Formula & Symmetry & System & Functional & Remark & Result & experiment \\
\hline
Ta$_{3}$MoN$_{2}$ (tantalum molybdenum nitride) & P4mm, no. 99 & - & DFT-r2SCAN & - & net moment 0.00 μB/atom & - \\
Rb2MgZnF6 & P4/mmm & - & DFT-r2SCAN & - & depth of the self-trapped hole's level 2.88 eV; hole self-trapping energy 1.12 eV & - \\
CsMgBr₃(101̄0) & P6₃/mmc, hexagonal & - & r²SCAN+rVV10 & - & surface energy 0.19 J/m2 & - \\
Zn$_{7}$Si$_{9}$Sb$_{16}$ & P$\bar{4}$, no. 81 & H$_{i}$ & DFT-r2SCAN & - & binding energy of one added H atom 0.14 eV; volume that one added H atom takes up -0.5 Å³; change of the cell's net moment with one H atom added 0.00 μB & - \\
Rh$_{2}$MoO$_{6}$ (rhodium molybdenum oxide) & P4$_{2}$/mnm, no. 136 & - & r²SCAN+rVV10 & - & net moment 0.00 μB/atom & - \\
In$_{7}$AlAs$_{8}$ (indium aluminum arsenide) & F$\bar{4}$3m, no. 216 & - & DFT-HSE06 & - & complexity factor of the holes in HSE06 1.9; hole mass in HSE06, in the lightest direction 0.48 mₑ; hole mass in HSE06, in the heaviest direction 0.48 mₑ; least vertical distance from the holes' band to the next, near its edge, in HSE06 0.00 eV; assured complexity factor of the holes in HSE06 1.9; assured density-of-states mass of the holes in HSE06 0.74 mₑ & - \\
PbLaO2Cl & I4mm & - & r²SCAN+rVV10 & - & volume 20.2 Å³/atom & - \\
NiAsO$_{3}$(11$\bar{1}$) & P1, no. 1 & - & DFT-r2SCAN & may be polar & surface energy 0.85 J/m2 & - \\
gamma-Nb4N3 & I4/mmm & (001) surface & DFT-r2SCAN & - & surface energy 1.83 J/m2 & - \\
intermetallic Ni$_{2}$TiIn(311) & Fm$\bar{3}$m, no. 225 & nonmagnetic calculation & DFT-r2SCAN & - & work function 4.11 eV & - \\
stannite-type Cu$_{2}$CdSiTe$_{4}$ & - & - & r²SCANh & - & calculated least direct gap 1.32 eV; density 5.78 g/cm³; energy above competing phases -4 meV/atom & density 5.86 g/cm³ (stannite, 300 K, X-ray) \\
CaMg2Ni9 & R-3m & - & DFT-r2SCAN & - & shear modulus 69 GPa; Young's modulus 176 GPa & - \\